First-principles data

Calculations on Co3CuNi4 in P4mm (uniaxial [100] strain of -2%) with DFT-PBE yield a calculated band gap of 0.00 eV.
With DFT-PBE, we obtain for ZrPdAuIn in P4mm (on the lattice of ZrNiAuIn) a density of states within about 0.2 eV of the Fermi level of 0.549 states/eV per atom and a mean Fermi velocity of 4.515 10⁵ m/s.
With DFT-r2SCAN, we obtain for Cd3Ge2N6Si in C2/m (keeping the Zn3SiGe2N6 lattice) (remark: doubtful) a mean electron effective mass of 0.58 electron masses.
Calculations on CSi3 in P3m1 (uniaxial [0001] strain of -1.2%) with DFT-PBEsol (remark: doubtful) yield an energy relative to the unstrained cell of 1.243 meV/atom.
Calculations on Br2Mn in C2/m with r2SCAN+rVV10 (remark: doubtful) yield a hole mass (harmonic mean over directions) of 1.345 m_e.
Measurements on unstrained BP (adamantine, F-43m) find a band gap of 2.0 eV (300 K). Calculations on cubic BP (+3% strain along the [111] axis, no transverse cell relaxation) with DFT-PBE yield a calculated band gap of 1.19 eV.
With r2SCAN+D3(BJ), we obtain for SSeTe2W2 in P3m1 (+3% biaxial strain parallel to (0001)) a lowest optical phonon at the zone centre (negative if imaginary) of 21.88 cm⁻¹.
With DFT-PBE, we obtain for Cr2P4Si in Pnma a formation energy of -0.25 eV per atom.
Calculations on ScLuTa2O8 in Imm2 with SevenNet-0 (machine-learned potential) yield a bulk modulus of 184 GPa.
Calculations on KLaNb2O6 in P4/mmm with DFT-PBEsol yield a density of states within about 0.2 eV of the Fermi level of 0.277 states/eV per atom.
Calculations on ClKO3 in Pnma (shear strain of +2.25% between the [001] and [100] directions) with SevenNet-0 (machine-learned potential) yield an energy relative to the unstrained cell of 0.191 meV/atom and a shear stress of 0.145 GPa.
With DFT-PBEsol, we obtain for SiGe in P-6m2 (+1% uniaxial strain along [11-20]) an energy relative to the unstrained cell of 0.943 meV/atom and a uniaxial stress, positive in tension of 1.490 GPa.